DFT results

- Si3≡C• dangling bond near the SiO<sub>2</sub>/4H-SiC polar-face interfaces, model 4, 0.9 Å into the 4H-SiC from its (000-1) carbon-face interface with SiO<sub>2</sub> (interface 2): DFT-r2SCAN (remark: one site in one model; the same calculation in HSE06 failed its lab check) transition level above valence band of 4H-SiC (0/-1) 1.37 eV